Calculated properties

At the HSE06@PBE level, SnSi3O8 (Immm) (-1.5% uniaxial strain along [100]) shows a calculated energy band gap of 5.87 eV.